Computed values

Compound  Symmetry  Case  Functional  Remark  Result
Al2CoFe  P4/mmm  under +2.25% of biaxial strain in the (001) plane  GGA-PBEsol  -  density of states within about 0.4 eV of the Fermi level 0.810 states/eV per atom; spin polarisation near the Fermi level -39.29 %; largest spin moment on one atom 0.595 μB
C5MoTi2Zr2  R3m  neutral carbon vacancy (V_C) (site 5 of 5), 40-atom cell  r²SCAN+D3(BJ)  doubtful: the average over energy may be far from the value at the Fermi level itself, and can even change the other way  density of states within about 0.4 eV of the Fermi level 0.234 states/eV per atom
Ca2GeS4  P21  neutral sulfur vacancy (V_S) (site 1 of 4), 28-atom cell, from the pure elements  HSE  -  defect formation energy 2.0 eV
Ga7InPSb7  Cm  aluminum atom occupying a gallium lattice site (Al_Ga) (site 6 of 7), 1 in 14  DFT-LDA  -  calculated gap between filled and empty levels 0.027 eV
Ru5Ir4  I4/mmm  (100) surface, 12.1 Å film  DFT-LDA  -  work function 4.5 eV
Nb6FeAs2  P31m  neutral As vacancy, 27-atom cell, from the pure elements  HSE  doubtful: it includes the strain energy of another functional's geometry  defect formation energy 3.8 eV
double perovskite CoFeLa2O6  R-3  -  HSEsol  -  net moment 0.5 μB per atom
AsCaPt  P-6m2  (11-20) surface plane, 4.2 Å film  r²SCAN  -  mean distance to the nearest neighbour 2.595 Å; distance between the film's outermost nuclei 3.119 Å; shortest distance between two atoms 2.395 Å
Cd2Hg3S5TeZn  P1  -  HSE  -  mean distance from Hg to its 4 nearest neighbours 2.613 Å
AsF6In  R-3  (11-20) surface plane, 11.4 Å film  r²SCAN  -  electron affinity 3.8 eV
Cu4Ge2Se3Te3  P1  -  r²SCAN50  -  calculated band gap 2.7 eV
Mo3W4  C2/m  neutral tungsten vacancy (V_W) (site 1 of 2), 28-atom cell, Mo-rich  TM  doubtful: it includes the strain energy of another functional's geometry  defect formation energy 3.9 eV
InSbSe3  -  free-standing 2D crystal  r²SCAN+D4  doubtful  ionization potential 5.5 eV
Rh2InP  Pmmn  neutral Rh-on-In antisite, 32-atom cell, from the pure elements  optPBE-vdW  doubtful: it includes the strain energy of another functional's geometry  defect formation energy 1.9 eV
MgHf2Ni4Al  P-3m1  (10-10) surface, 3.6 Å film  GGA-PBEsol  -  surface energy 2.6 J/m²
As5La6Sb  C2/m  -  r²SCAN  -  density of states within about 0.4 eV of the Fermi level 0.116 states/eV per atom